Simulation summary

| compound | space group | system | method | remark | result |
|---|---|---|---|---|---|
| Rh4Ni5 | - | (100) film, about 8 Å thick ({110} on the underlying cubic axes), with Co for the outermost Ni | DFT (r2SCAN) | - | net magnetic moment 1.1 μB per atom |
| BaGe₂ | Pnma | potassium at the barium position (K_{Ba}) (9-fold site), 1 in 16 | DFT (LDA) | doubtful: it includes the strain energy of another functional's geometry | substitution energy 1.8 eV |
| AlNi₂Hf₂Sb | I4̄2d | - | DFT (PBEsol) | - | shear modulus (Hill average) 84.50 GPa; Young's modulus (Hill average) 211.2 GPa; elastic constant C11 264.9 GPa; elastic constant C12 80.72 GPa; elastic constant C13 78.84 GPa; elastic constant C33 259.4 GPa |
| Al₃Cu₂Ta₃ | P3m1 | - | PET-OMAD-S (machine-learned potential) | - | lowest optical phonon at the zone centre (negative if imaginary) 83.12 cm⁻¹ |
| SrAgTaS4 | P21/m | (001) surface, 7.7 Å film | r²SCAN+D3(BJ)-ATM+SOC | - | surface energy 0.5 J/m² |
| B20 CoSi | - | aluminum at the cobalt position (Al_{Co}), 12.5% Al | DFT (LDA) | - | calculated gap between filled and empty levels 0.000 eV |
| W₃VTa₂(110) | P4/mmm | 8.9 Å film | DFT (r2SCAN) | - | surface energy 3.0 J/m² |
| 16H polytype of CdI₂ | P6₃mc | isolated sheet, 2 layers | HSE06+D3 | - | ionization potential 7.0 eV |
| Zn₄Pt₈SiGe₃ | Cm | - | DFT (r2SCAN) | - | formation energy -0.5 eV per atom |
| HfScP₂ | R3̄m | - | PET-MAD-S 1.6 (machine-learned potential) | - | volume 18 Å³ per atom |
| Al₃CuY₂(010) | Cm | 8.9 Å film | DFT (PBEsol) | - | work function 3.9 eV |
| MoNbSe₄ | Pmma | - | HSE06+D3(BJ) | - | formation energy -0.8 eV per atom |
| Hg₂CdSnSe₄ | I4̄2m | - | WC | - | calculated band gap 0.4 eV |
| CsHg2TlTe3Se | P1 | - | vdW-DF2 | doubtful: it includes the strain energy of another functional's geometry | energy of mixing from CsHg2TlTe4 and CsHg2TlSe4 in the I222 structure 4.157 meV/atom |
| Ni₃Co(101̄0) | R3̄m | 5.6 Å film | DFT (r2SCAN) | - | density of states within about 0.2 eV of the Fermi level 1.059 states/eV per atom; spin polarisation near the Fermi level -72.28 %; largest spin moment on one atom 2.090 μB |
| CuSr₂ | I4/mmm | - | r²SCAN+D3(BJ) | - | density of states within about 0.2 eV of the Fermi level 0.949 states/eV per atom; mean Fermi velocity 4.053 10⁵ m/s |
| Al₂In₂BAs₅ | R3m | neutral missing indium atom (v_{In}) (site 1 of 2), 40-atom cell | DFT (r2SCAN) | - | mean outward shift of the defect site's first shell of neighbours -0.390 Å; largest shift of a host atom 0.407 Å |
| Pt₈Ge(001) | I4/mmm | 4.0 Å film | DFT (r2SCAN) | - | work function 5.6 eV |
| Pd2SnTe3Se3 | Cm | neutral Pd-on-Se antisite (next to 3 Pd), 27-atom cell, from the pure elements | SOGGA | doubtful: it includes the strain energy of another functional's geometry | formation energy 0.3 eV |
| Be3ZnTe4 | P-43m | - | optPBE-vdW | - | volume 25 Å³ per atom |
| CsO₃Br | R3m | - | PBEsol+D3 | - | calculated smallest direct gap 4.388 eV |
| MoV₂TaO₆ | P1 | nitrogen at the oxygen position (N_{O}) (site 2 of 2), 1 in 18 | r²SCAN+D3(BJ)-ATM | doubtful | net spin moment of the cell 8 μB; largest spin moment on one atom 2.096 μB |
| Ti7Ni6 | R-3m | (10-11) surface, 4.1 Å film | HISS | - | density of states within about 0.2 eV of the Fermi level 0.641 states/eV per atom |
| SnTi₂ | I4/mmm | neutral titanium-on-tin antisite defect (Ti_{Sn}), 27-atom cell, Sn-rich | DFT (PBEsol) | - | formation energy 1.6 eV |
| Mn4Ni5PdCu2 | I4mm | - | MACE-MPA-0 (machine-learned potential) | - | bulk modulus 153 GPa |
| A15 Cr3Pt | Pm-3n | - | hybrid DFT (HSE06) | - | calculated band gap 0.0 eV |
| Sc2RuCo | P4/mmm | - | DFT (PBEsol) | - | elastic constant C33 253.7 GPa; elastic constant C44 55.14 GPa; Poisson's ratio (Hill average) 0.302; longitudinal speed of sound in a polycrystal 5.811 km/s; transverse speed of sound in a polycrystal 3.097 km/s; elastic Debye temperature 415.8 K |
| AuRbCsP | P2₁/m | barium at the rubidium position (Ba_{Rb}), 1 in 8 | DFT (r2SCAN) | - | lattice constant a 6.309 Å; lattice constant b 6.452 Å; lattice constant c 6.843 Å; mean distance from the doped site to its 15 nearest neighbours 3.889 Å; change in volume per atom -1.559 % |
| Sn₂Ca | - | (101̄0)-cut slab, about 12 Å thick | DFT (r2SCAN) | - | calculated band gap 0.0 eV |
| HgPbBaO₂Br₂(010) | Cm | 10.3 Å film | hybrid DFT (HSE06) | - | ionization potential 5.9 eV |
| BiCuSr | P6₃/mmc | - | DFT (r2SCAN) | - | volume 28 Å³ per atom |
| PdCs₂H₂(001) | Pnnm | 10.8 Å film | mTASK | - | ionization potential 2.3 eV |